Simulation summary

r2SCAN gives a Sb_2O≡Ga• centre near the interface of Al₂O₃ on Ga-terminated GaSb(001) (0.0 Å into the GaSb from interface 1, the upper cation-terminated (001) face of GaSb against Al2O3) (remark: one site in one model; shallow levels aren't counted) a lowest-energy charge state with the Fermi level at the GaSb valence band edge of 1 e and a q(E_F = E_CBM), GaSb of -1 e.